{"compound": "Cs₄WO₅", "space_group": "I4", "method": "PBEsol", "theoretical minimum direct energy gap [eV]": 3.094}